Computed values

Sm4GaSbS9 (Aea2) / r²SCAN / antimony 5p occupation number per atom: 2.4 / sulfur 3p occupation number per atom: 4.7 / mean energy of the filled sulfur 3p states measured from the valence band edge: -1.91 eV
BaCr4Sb2O12 (I4/m) / r2SCAN+U / antimony 5p occupation number per atom: 1.0 / mean energy of the filled antimony 5p states measured from the valence band edge: -5.54 eV / oxygen 2p occupation number per atom: 5.1 / mean energy of the filled oxygen 2p states measured from the valence band edge: -3.44 eV
Ni5As (Cmmm) / r²SCAN / nickel 3d occupation number per atom: 8.8 / Ni 3d-band center vs. EF (occupied states): -2.17 eV / arsenic 4s occupation number per atom: 1.7 / As 4s-band center vs. EF (occupied states): -12.73 eV / arsenic 4p occupation number per atom: 3.8 / As 4p-band center vs. EF (occupied states): -5.83 eV
Ni2ZrTe3 (P21/m) / r2SCAN+rVV10 / tellurium 5p occupation number per atom: 4.3 / Te 5p-band center vs. EF (occupied states): -3.21 eV